Computed values

crystal; symmetry; system; theory; result; observed
distorted-rutile niobium dioxide; I41/a; non-spin-polarized; r²SCAN; "ρ 5.88 g/cc; cohesive energy per atom 6.83 eV per atom"; "NbO2 (I41/a): density = 5.9 g/cm³ (single crystal, 293 K); NbO2 (tetragonal, I41/a): cohesive energy = 6.9272 eV per atom (0 K)"
rhombohedral K3MnCrO8; R3m; -; r2SCAN+rVV10; "ρ 2.99 g/cc; energy relative to the most stable decomposition products 9 meV per atom; cohesive energy per atom 4.42 eV per atom"; -
trigonal iron(III) phosphate; -; -; r2SCAN+U; "ρ 3.02 g/cc; energy relative to the most stable decomposition products 16 meV per atom"; density = 3.05 g/cm³ (α, 298 K, average of five determinations, crystal structure)
orthorhombic In2GeS5; Pmmn; -; r2SCAN+rVV10; "ρ 4.28 g/cc; energy relative to the most stable decomposition products 17 meV per atom; cohesive energy per atom 3.71 eV per atom"; -
InTi3N5; P-1; -; r²SCAN; "ρ 3.79 g/cc; energy relative to the most stable decomposition products 88 meV per atom; cohesive energy per atom 5.75 eV per atom; electronic DOS g(E_F) 0.28 per eV per atom"; -
SiP2N4S; P3; -; r2SCAN+rVV10; "ρ 2.77 g/cc; energy relative to the most stable decomposition products 101 meV per atom; cohesive energy per atom 4.85 eV per atom"; -
monoclinic AuAlSi2; Pm; -; r²SCAN; "ρ 6.12 g/cc; energy relative to the most stable decomposition products 45 meV per atom; cohesive energy per atom 4.25 eV per atom; electronic DOS g(E_F) 0.16 per eV per atom"; -
MnFe2F8; Cmmm; -; r2SCAN+U; "ρ 3.57 g/cc; energy relative to the most stable decomposition products 20 meV per atom"; -
hexagonal tungsten dioxide (WO2); P63/mmc; -; rev-vdW-DF2; "ρ 10.28 g/cc; energy relative to the most stable decomposition products 34 meV per atom"; WO2 (P21/c): density = 10.8 g/cm³
tetragonal K5Sr4Ta5Tc4O27; P4/mmm; -; r²SCAN; "ρ 6.62 g/cc; energy relative to the most stable decomposition products 25 meV per atom; cohesive energy per atom 6.09 eV per atom"; -
monoclinic Sr3PtN2S2; Pm; -; r²SCAN; "ρ 4.59 g/cc; energy relative to the most stable decomposition products 109 meV per atom; cohesive energy per atom 4.75 eV per atom; electronic DOS g(E_F) 0.15 per eV per atom"; -
orthorhombic Ca2TaTe4; Immm; -; r²SCAN; "ρ 5.38 g/cc; energy relative to the most stable decomposition products 156 meV per atom; cohesive energy per atom 4.15 eV per atom; electronic DOS g(E_F) 0.08 per eV per atom"; -